First-principles data

crystal, space group, case, observed, functional, remark, theoretical band gap [eV]
CdSe, Fm-3m, "+2% biaxial strain in the (001) plane, other dimensions held", unstrained CdSe (P63mc): band gap 1.8 eV (0 K), HSE12, doubtful, 0.75
MgCdZn4Se2Te4, "C222, orthorhombic", +3.6% shear strain between [100] and [010], -, DFT-HSE06, -, 2.01